## melt-quenched amorphous InGaZnO<sub>4</sub> (quench rate 270 K/ps), O atom (bonded to 2 Ga and 1 Zn; 3.60 Å from the defect) at interstitial H (charge +1; as a hydroxyl; nearest metals In at 2.5 Å, Zn at 2.5 Å, Zn at 2.7 Å, Zn at 2.7 Å and In at 2.7 Å)
HSE06 on r²SCAN geometries results
remark: such values missed their lab check; a learned potential made the glass; the sign means little, as η is near 1
quadrupole coupling C_Q of ¹⁷O: 4.30 MHz